Computed values

| Crystal | System | Method | Remark | ¹⁷O C_Q [MHz] |
|---|---|---|---|---|
| amorphous InGaZnO4 (cooled at 3 K/ps) | O atom (bonded to 2 In and 2 Zn; 3.58 Å from the defect) at an O vacancy holding one H (charge -1; as H on metal; the missing O was bonded to 1 Ga and 2 Zn; nearest metals Ga at 1.8 Å, Zn at 2.0 Å, Zn at 2.7 Å, Ga at 3.0 Å and Ga at 3.3 Å) | HSE06 on r2SCAN geometries | such values missed their lab check; a learned potential made the glass; metals trap two of the electrons, and in HSE06 such forms are almost never as stable as charge +1; includes a lasting rearrangement of the glass; the sign means little, as η is near 1 | 2.93 |